Task: estimate the r2SCAN + T-matrix and Boltzmann transport result for a fluorine atom occupying a phosphorus lattice site (FP) in zinc-blende indium phosphide (neutral, F relaxed off the site, like an interstitial beside a vacancy, 1e20 defects/cm³) (remark: this method missed its lab check; rough, as an atom is too loosely held to be harmonic).
Answer: lattice thermal conductivity at 200 K 19.7 W/(m K), lattice thermal conductivity at 400 K 12.2 W/(m K) and lattice thermal conductivity at 600 K 9.01 W/(m K)

Task: estimate the r2SCAN+rVV10 result for the reaction OH* + PhCOOH → C7H5O2* + H2O (PhCOOH = benzoic acid) on amorphous Al2O3 surface bearing 7.2 OH groups per nm² (1.11 nm² cell) (remark: this method missed its lab check on barriers; a lower path may exist; an unconfirmed saddle; one patch of a glass that a learned potential made; the slab has a lower form).
Answer: transition-state energy (relative to the separated reactants) -1.18 eV

Q: What does transition-state theory on optB88-vdW//r2SCAN+rVV10 give for the reaction O-H* + MoOF4 → O-MoOF3* + HF on hydroxylated monoclinic ZrO2(-111) facet bearing 4.5 bridging OH groups per square nanometer (1.33 nm² cell, gas at 10 Pa) (remark: not checked against measurements; other bonds change too)?
A: The Arrhenius activation energy of desorption of the gaseous product (250 °C) is 0.78 eV and the log10 of the rate constant of desorption of the gaseous product in s⁻¹ (250 °C) is 8.3.

Q: What does B2GP-PLYP-D3(BJ)//ωB97X-D3(BJ) give for the gas-phase dissociative electron attachment e⁻ + AsH(OH) → As(OH) + H⁻ (remark: not checked against measurements)?
A: The thermochemical threshold energy at 0 K is 2.22 eV.

Q: What does rev-vdW-DF2 give for the step in which adsorbed CH3C(CH2)N and adsorbed O react to give adsorbed CH3C(CH)N and adsorbed OH on Ni(111) (remark: this method missed its lab check)?
A: The activation barrier from the separately adsorbed reactants is 1.24 eV.

Q: What does r2SCAN+rVV10 give for wurtzite AlN with Li on 4.17% of the cation sites and Hf on 8.33% of the cation sites (stress-free, one quasi-random Al42Hf4Li2N48 cell)?
A: The density is 4.077 g/cm³, the effective polar phonon frequency (perpendicular to c) is 648 cm-1 and the effective polar phonon frequency (along c) is 565 cm-1.

Q: What does r2SCAN+rVV10 give for the 180° DW on (010) in o-Zr0.964Si0.036O2 (Pca21) (with the tetragonal pattern reversed and the polar layers in register, which is locally Pbca, one random arrangement of 168 sites) (remark: not checked against measurements; a lower form on the path isn't counted)?
A: The wall energy is 7 mJ/m².

Q: What does RPBE ΔSCF on r2SCAN+rVV10 geometries give for a C atom (bonded to H, C and N; one of 2 alike) of intact adsorbed 1,3-dimethylimidazol-2-ylidene on Mo(110), with half a layer of O in threefold hollows (2×1) (coverage 0.89 per nm²) (remark: not checked against measurements)?
A: The core-level C 1s binding-energy shift (relative to C bonded to H, C and N in gaseous IMe, after adding the adsorbate-free surface's work function) is -0.13 eV.

Task: estimate the transition-state theory on r2SCAN+rVV10 result for the reaction C4H10O3P* + H2O → BuPO3H2 + OH* at a full inhibitor layer of butylphosphonic acid (bound by BuPO3H2 + OH* → PC4H10O3* + H2O; 3.4 per nm²) on amorphous TiO2 surface bearing 4.1 OH groups per nm² (1.46 nm² cell, gas at 10 Pa) (remark: this method missed its lab check on layers' densities and losses; an unconfirmed saddle; one patch of a glass that a learned potential made; the products lie above the transition state; the saddle covers only an earlier part of the step; the saddle covers only part of the step; the top comes before the co-reactant splits; with estimated vibrations).
Answer: Arrhenius activation energy of the reaction from the adsorbed state (250 °C) 0.77 eV, log10 of the prefactor of the reaction from the adsorbed state in s⁻¹ (250 °C) 14.7, log10 of the rate constant of the reaction from the adsorbed state in s⁻¹ (250 °C) 7.4 and log10 of the reaction probability per collision (250 °C) -14.0

Task: estimate the r2SCAN + Boltzmann transport with a constant mean free path result for Cr3Si-type triniobium aluminide (r2SCAN structure) (remark: this method missed its lab check; the lattice has imaginary phonons at 295 K in one or more functionals).
Answer: ordinary weak-field Hall coefficient at 295 K (negative if electron-like) -1.40 ×10⁻¹⁰ m³/C

Q: What does optB88-vdW//r2SCAN+rVV10 give for the reaction O-[C6H15Si]* + MoCl5 → O-MoCl4* + [C6H15Si]Cl at a full inhibitor layer of butyl(dimethylamino)dimethylsilane (bound by SiMe2(nBu)(NMe2) + H* → SiC6H15* + C2H7N; 2.1 per nm²) on amorphous SiO2 surface bearing 4.1 OH groups per nm² (1.45 nm² cell) (remark: not checked against measurements; an unconfirmed saddle; one patch of a glass that a learned potential made; the slab has a lower form)?
A: The transition-state energy (relative to the separated reactants) is 1.47 eV and the activation barrier (from the adsorbed state) is 2.35 eV.

Task: estimate the r2SCAN ΔSCF on r2SCAN+rVV10 geometries result for an O atom (bonded to 2 Si of the surface) of reacted RuO4 (split into O3Ru (on Ni and Si) and O (on Si)) on bare NiSi(010), in the setting Pnma, whose b is the shortest axis (coverage 0.89 per nm²) (remark: not checked against measurements; the thin slab distorts; the surface is metastable, as it has a lower form; other products may be lower).
Answer: core-level O 1s binding-energy shift (relative to O bonded to Ru in gaseous RuO4, after adding the adsorbate-free surface's work function) -4.03 eV, initial-state part of the O 1s shift (relative to O bonded to Ru in gaseous RuO4, after adding the adsorbate-free surface's work function) -2.09 eV and final-state (screening) part of the O 1s shift (relative to O bonded to Ru in gaseous RuO4, after adding the adsorbate-free surface's work function) -1.94 eV

Task: estimate the r2SCAN+rVV10//rev-vdW-DF2 result for CH2C(CH2)N adsorbed on the (111) facet of CoSi2 with Si as the terminating layer (remark: the same calculation in rev-vdW-DF2 missed its lab check).
Answer: formation energy (against CH4(g), NH3(g) and H2(g)) 3.23 eV

Q: What does binary-encounter-Bethe (BEB) theory on Hartree-Fock orbitals with an ωB97M-V threshold give for gaseous AgCl(NH3) (name: amminechlorosilver) (remark: not checked against measurements; Hartree-Fock's electronic state may differ from DFT's)?
A: The total electron-impact ionization cross section at 70 eV is 12.1 Å², the total electron-impact ionization cross section at 100 eV is 11.8 Å², the total electron-impact ionization cross section at 200 eV is 9.56 Å², the total electron-impact ionization cross section at 500 eV is 5.76 Å² and the total electron-impact ionization cross section at 1000 eV is 3.54 Å².

Q: What does r2SCAN+rVV10 give for a 4-layer stack of MoS2 in AbA CaC AbA BcB stacking (sites lettered from the bottom, anions in capitals) (remark: not checked against measurements)?
A: The valence band maximum relative to the vacuum above (at Γ) is -5.606 eV, the share of the valence band maximum on layer 1 from the bottom is 7 %, the share of the valence band maximum on layer 2 from the bottom is 31 %, the share of the valence band maximum on layer 3 from the bottom is 45 %, the share of the valence band maximum on layer 4 from the bottom is 16 % and the conduction band minimum relative to the vacuum above (at K) is -4.498 eV.

Task: estimate the PBEsol on HSE06 geometries result for a sodium atom occupying an indium lattice site (NaIn) in bixbyite indium oxide (space group Ia-3) (charge -1, spin 1/2, on the In site with 6 O at a mean 2.18 Å, about C1 symmetry, nucleus: In with 6 O at 2.12 to 2.22 Å, 2.16 Å from the atom with the most spin) (remark: this charge is never the stable one; the isotropic part lacks core polarization).
Answer: isotropic ¹¹⁵In hyperfine coupling a -107 MHz and axial ¹¹⁵In hyperfine coupling b (A∥ = a + 2b) -1.71 MHz

Q: What does HSE06 hybrid DFT give for a sulfur atom occupying an oxygen lattice site (SO) in wurtzite beryllium oxide (space group P63mc)?
A: The distance from the S atom to its nearest neighbour, O (charge +4) is 1.66 Å, the displacement of the S atom from the lattice site (charge +4) is 0.74 Å, the distance from the S atom to its nearest neighbour, O (charge +2) is 1.73 Å, the displacement of the S atom from the lattice site (charge +2) is 0.32 Å, the distance from the S atom to its nearest neighbour, Be (charge +1) is 1.95 Å and the displacement of the S atom from the lattice site (charge +1) is 0.02 Å.

Task: estimate the r2SCAN+rVV10 result for the etch step (*Ge)SiF3 + F(g) → *Ge• + SiF4(g) (F• breaking the last Si-Ge back bond, from the Si side; once the site has reacted with 2 F2) on 2×1-reconstructed Si0.5Ge0.5(100) surface, one F per dimer atom (at a site where one Si atom starts bonded to F at 1.56, F at 1.59, F at 1.59, Ge at 2.36 Å, 1.22 nm² cell) (remark: not checked against measurements; its electronic state is in doubt; one random arrangement of the alloy).
Answer: reaction energy (from the separated reactants to the adsorbed products, before desorption) -4.87 eV and desorption energy of the gaseous product 0.59 eV

Q: What does r2SCAN meta-GGA give for an O atom (bonded to 1 In and 2 Ga; 3.48 Å from the defect) at an O vacancy (charge 0; the missing O was bonded to 1 In and 1 Ga; nearest metals In at 1.6 Å, Ga at 1.6 Å, In at 3.2 Å, Zn at 3.6 Å and Ga at 3.8 Å) in low-density amorphous InGaZnO4 (4.75 g/cm³) (remark: not checked against measurements; a learned potential made the glass; with the core hole its sign may differ)?
A: The initial-state O 1s binding-energy shift (relative to its element's mean in the defect-free film) is -0.04 eV and the initial-state O 1s binding-energy shift (relative to the same atom without the defect) is -0.14 eV.

Task: estimate the rev-vdW-DF2 on r2SCAN+rVV10 geometries result for one H2O molecule in Zr2Al2O7 in the amorphous state (remark: not checked against measurements; a learned potential made the glass; for the intact gas, which may also react with the glass).
Answer: solution energy at the lowest site (from the free gas, negative if bound, median over 5 cells) -0.47 eV

Task: estimate the B2GP-PLYP-D3(BJ)//ωB97X-D3(BJ) result for gaseous ZrO(OH) (name: hydroxooxozirconium) (remark: not checked against measurements).
Answer: vertical ionization energy 6.69 eV, adiabatic ionization energy 6.67 eV, vertical electron affinity 1.11 eV, adiabatic electron affinity 1.19 eV and anion vertical detachment energy 1.20 eV

Task: estimate the r2SCAN+rVV10//rev-vdW-DF2 result for the sublimation 1/2 Ga2(C7H17N2O)2(Me)4(s) → GaC9H23N2O(g) (C7H17N2O has SMILES CN(C)CC([O-])CN(C)C) (molecular crystal, space group P-1, 1 formula unit per primitive cell, hypothetical packing copied from the In analogue, an ordered model of a disordered crystal) (remark: the same calculation in rev-vdW-DF2 missed its lab check on differences between like compounds).
Answer: static sublimation energy (no vibrations) 126.0 kJ/mol and sublimation enthalpy at 298 K (estimated as the static energy minus 2RT) 121.1 kJ/mol

Q: What does r2SCAN meta-GGA give for a hydrogen interstitial defect (H_i) in palladium silicide (space group P-62m) (another low site, H next to 3 Pd and 1 Si, 1.66 Å from the nearest ideal Pd site)?
A: The shortest H-Pd distance is 1.77 Å and the shortest H-Si distance is 2.10 Å.

Task: estimate the r2SCAN meta-GGA result for C on O's site next to Ta on Hf's site in HfO2 (space group Pca21) (charge -1, at a 4-fold site of O, C1 symmetry).
Answer: bond length C-Ta (at the defect) 1.931 Å and net spin moment 0 μB

Q: What does r2SCAN + harmonic transition-state theory give for the •Si≡Si3 defect near the HfO2/Si(001) interface (0.7 Å into the Si from interface 2, the lower (001) face of Si against HfO2, total charge +1, reaction: Si-H → bare Si + H in a nearby bond) (remark: one path at one site in one model; a carrier stays in the bands, so the reacting atoms have another charge; only H's modes are counted; no tunnelling; the same calculation in HSE06 missed its lab check)?
A: The kinetic isotope effect on the forward rate, hydrogen over deuterium (at 125 °C) is 1.6 and the kinetic isotope effect on the forward rate, hydrogen over deuterium (at 400 °C) is 1.5.

Q: What does B3LYP-D4/C-PCM give for the second transition state in the aqueous cleavage of the Al-O bond of AlF2(H2O)-OAl(OH)2(H2O) (a cluster model of Al2O3) by H2O2 (keeping its O-O bond) (3 further explicit waters, etchant at 1 mol/L, a path on which the metal first binds the new group; at this point: 2 H transfers)?
A: The Al-O distance (bond to the leaving group) is 1.838 Å and the magnitude of the imaginary frequency is 595 cm-1.

Task: estimate the ωB97M-V/C-PCM//B3LYP-D4 result for the H3PO4-assisted attack of water on Si(OH)3-OHf(OH)3 (a cluster representing hafnium silicate) that breaks the Si–O bond in aqueous solution (3 further explicit waters, etchant at 1 mol/L, associative path) (remark: this method missed its lab check; the metal has fewer neighbors than in many solids, so may react far more easily than its film; the metal may hold too few waters; forms with a further bridge, which can be much lower, were left out).
Answer: Gibbs energy barrier at 25 °C (largest rise from the reactants or any minimum reached first) 91.3 kJ/mol and log10 of the Eyring rate per bond in s⁻¹ (25 °C, 1 mol/L of etchant) -3.2

Task: estimate the r2SCAN meta-GGA result for the carbon-nitrogen pair (CO–NO) in monoclinic gallium oxide (charge -1, at a 3-fold site of O, C1 but nearly Cs symmetry, atom: the defect's C, with 1 N and 3 Ga as neighbours).
Answer: single-atom (Einstein) wavenumber (stiffest axis, with all other atoms held) 787 cm-1, single-atom (Einstein) wavenumber (middle axis, with all other atoms held) 753 cm-1 and single-atom (Einstein) wavenumber (softest axis, with all other atoms held) 695 cm-1

Task: estimate the HSE06-D3(BJ)//r2SCAN+rVV10 result for the etch step (*Si)2(*SiCl)Si• + NF3(g) → (*Si)2(*SiCl)SiF + NF2(g) (the dangling bond taking F from NF3) on Si(100)-(2×1), with one Cl on each dimer atom (1.18 nm² cell) (remark: not checked against measurements).
Answer: adsorption energy before reaction (negative if bound) -0.13 eV, reaction energy (from the separated reactants to the separated products) -3.12 eV, reaction energy (from the separated reactants to the adsorbed products, before desorption) -3.23 eV and desorption energy of the gaseous product 0.11 eV

Q: What does PBEsol ΔSCF on r2SCAN+rVV10 geometries give for a surface Al atom (bonded to 6 Ni and 3 Al, and to F of the adsorbate; 0.1 Å above the adsorbate-free surface's top heavy atom) beside reacted ClF3 (split into Cl (on Al and Ni) and 3 × F (on Al)) on bare NiAl(110) (coverage 1.08 per nm²) (remark: its lab check passed, but had no case like this; its calibration, in a metal, may not carry over; other products may be lower)?
A: The core-level Al 2p3/2 binding energy (from the Fermi level, calibrated to one measured line) is 72.91 eV.

Q: What does r2SCAN+rVV10 give for the short-circuited TaN(111)/wz-Al0.67Sc0.33N(0001)/TaN(111) heterostructure with each electrode terminated by its Ta plane (8 cation planes thick, ordered alloy with zigzag chains of the rarer cation, rock-salt TaN strained to fit the film, abrupt single-domain model, at the interface that the polarization points toward) (remark: not checked against measurements; the electrode is strained by up to 5.4%)?
A: The areal density of contacts from the film's N to the electrode's Ta is 7.2 per nm², the shortest length of contacts from the film's N to the electrode's Ta is 2.42 Å, the mean length of contacts from the film's N to the electrode's Ta is 2.48 Å, the areal density of contacts from the film's Al to the electrode's Ta is 21.7 per nm², the shortest length of contacts from the film's Al to the electrode's Ta is 2.78 Å and the mean length of contacts from the film's Al to the electrode's Ta is 2.84 Å.

Task: estimate the r2SCAN+rVV10 result for a freestanding (111)-oriented monoclinic Hf0.5Zr0.5O2 (P21/c) thin film with a thickness of 8 cation layers (Hf and Zr in alternate planes, in-plane lattice relaxed, with areas as cut, bare) (remark: not checked against measurements; the k-mesh can miss a band edge).
Answer: ionisation energy (face with the higher vacuum level) 7.20 eV, ionisation energy (face with the lower vacuum level) 7.17 eV, electron affinity (face with the higher vacuum level) 3.02 eV, electron affinity (face with the lower vacuum level) 2.99 eV and computed band gap (counting any surface states) 4.18 eV